Calculated properties

WC run on MoWAl₆ intermetallic (C2/m, #12) finished: DOS within ~0.2 eV of EF = 0.532 states/eV per atom, DOS spin polarization near EF = 0.73 %, highest spin moment of any atom = 0.342 μ_B